Computed values

r2SCAN+U shifted to the HSE06 gap run on CuCrO2 (copper(I) chromite) (#12) finished: RI (λ = 589 nm, ⊥ ab plane) = 2.36, refractive index nb at 589 nm = 2.61, refractive index at 589 nm for light polarized along a = 2.62
r2SCAN shifted to the HSE06 gap run on Ba(BF4)2 (R-3m) finished: ordinary refractive index at 589 nm = 1.41, refractive index along the c axis at 589 nm = 1.42
r2SCAN+rVV10 shifted to the HSE06 gap run on HgGaAlSe4 (#82) finished: ordinary refractive index at 589 nm = 3.02, refractive index along the c axis at 589 nm = 2.87
r2SCAN+rVV10 shifted to the HSE06 gap run on C30H34Co2N4O8 (#2) finished: n(589 nm) at 40° from the b axis = 1.61, refractive index for 589 nm light polarised at an angle of 27° to the a-axis = 1.72, n (λ = 589 nm, E at 44° to c) = 1.80
r2SCAN shifted to the HSE06 gap run on Tl2Cu3PdF12 (C2) finished: refractive index nb at 589 nm = 1.84, refractive index for 589 nm light polarised at an angle of 6° to the a-axis = 1.86, n (λ = 589 nm, E nearly ⊥ ab) = 2.05
r2SCAN shifted to the HSE06 gap run on BaHI3O9 (#14) finished: refractive index nb at 589 nm = 1.99, n (λ = 589 nm, E at 12° to c) = 2.02, refractive index for 589 nm light polarised at an angle of 15° to the a-axis = 2.05
r2SCAN shifted to the HSE06 gap with spin–orbit coupling run on Na4PbGe2S6 (C2) finished: RI (λ = 589 nm, ⊥ ab plane) = 2.45, refractive index nb at 589 nm = 2.52, refractive index at 589 nm for light polarized along a = 2.52
r2SCAN shifted to the HSE06 gap run on Ag3MoO3F3 (#146) finished: ordinary refractive index at 589 nm = 2.25, refractive index along the c axis at 589 nm = 1.96
r2SCAN+rVV10 shifted to the HSE06 gap run on C8H20I4N2O2Pb (#15) finished: RI (λ = 589 nm, ⊥ ab plane) = 2.02, refractive index nb at 589 nm = 2.24, refractive index at 589 nm for light polarized along a = 2.29
r2SCAN+rVV10 shifted to the HSE06 gap run on C9H12LiNO3 (#2) finished: n(589 nm) at 8° from the b axis = 1.53, refractive index for 589 nm light polarised at an angle of 28° to the a-axis = 1.72, n (λ = 589 nm, E at 26° to c) = 1.76
r2SCAN+rVV10 shifted to the HSE06 gap run on RbAsPo2 (#166) finished: ordinary refractive index at 589 nm = 4.72, refractive index along the c axis at 589 nm = 4.95
r2SCAN+U shifted to the HSE06 gap run on Ba6La2Fe4O15 (#9) finished: refractive index along the c axis at 589 nm = 2.03, refractive index nb at 589 nm = 2.06, refractive index at 589 nm for light polarized along a = 2.07
r2SCAN shifted to the HSE06 gap with spin–orbit coupling run on BaLaBiO4 (#74) finished: refractive index at 589 nm for light polarized along a = 2.28, refractive index nb at 589 nm = 2.22, refractive index along the c axis at 589 nm = 2.25
r2SCAN+rVV10 shifted to the HSE06 gap run on Cs4BrClF2 (#10) finished: refractive index nb at 589 nm = 1.62, refractive index at 589 nm for light polarized along a = 1.62, RI (λ = 589 nm, ⊥ ab plane) = 1.64
r2SCAN shifted to the HSE06 gap run on Na3PdGa3O8 (R-3m) finished: ordinary refractive index at 589 nm = 2.10, refractive index along the c axis at 589 nm = 1.89
r2SCAN+rVV10 shifted to the HSE06 gap run on Fr2HgCl4 (#139) finished: ordinary refractive index at 589 nm = 1.87, refractive index along the c axis at 589 nm = 1.86
r2SCAN shifted to the HSE06 gap run on Rb3KTl2H6 (#164) finished: ordinary refractive index at 589 nm = 2.21, refractive index along the c axis at 589 nm = 2.23
r2SCAN shifted to the HSE06 gap run on Ag25Bi3O18 (#147) finished: ordinary refractive index at 589 nm = 2.60, refractive index along the c axis at 589 nm = 2.84
r2SCAN shifted to the HSE06 gap run on Tb3ReO7 (#38) finished: refractive index at 589 nm for light polarized along a = 2.44, refractive index nb at 589 nm = 2.31, refractive index along the c axis at 589 nm = 2.24
r2SCAN shifted to the HSE06 gap run on K3Bi3SnO8 (R-3m) finished: ordinary refractive index at 589 nm = 2.28, refractive index along the c axis at 589 nm = 2.05
r2SCAN+rVV10 shifted to the HSE06 gap run on CsNaPdSb2 (#63) finished: refractive index at 589 nm for light polarized along a = 3.20, refractive index nb at 589 nm = 1.83, refractive index along the c axis at 589 nm = 3.14
r2SCAN+U shifted to the HSE06 gap run on Sr2SnVO6 (P21/c) finished: n (λ = 589 nm, E nearly ⊥ ab) = 2.10, refractive index nb at 589 nm = 2.13, refractive index for 589 nm light polarised at an angle of 6° to the a-axis = 2.16
r2SCAN+rVV10 shifted to the HSE06 gap run on Na2SrThSe4 (#10) finished: refractive index for 589 nm light polarised at an angle of 41° to the a-axis = 2.35, refractive index nb at 589 nm = 2.48, n (λ = 589 nm, E at 22° to c) = 2.50
r2SCAN+rVV10 shifted to the HSE06 gap run on C8H8Cl2CoN4S2 (#15) finished: refractive index nb at 589 nm = 1.80, refractive index for 589 nm light polarised at an angle of 47° to the a-axis = 1.86, n (λ = 589 nm, E at 22° to c) = 2.13